Calculated properties

formula	space group	system	experiment	method	theoretical bandgap [eV]
B1 YN	-	-	band gap = 1.5 eV	PBE0	1.79
zinc-blende CdS	F-43m	-	band gap = 2.4 eV (zincblende, 300 K, direct)	DFT-PBEsol	0.86
BaSrTi2O6	No. 225	(001) biaxial strain, ε = +1%	Ba0.5Sr0.5TiO3 (alloy, Pm-3m): optical gap = 3.2 eV (film, spin-coated at 8000 rpm on Si(100), annealed 850 C, reflectance Tauc plot)	DFT-r2SCAN	2.16
Mo4S6SeTe	No. 6	under an applied pressure of 2 GPa	-	HSE06@PBE	0.87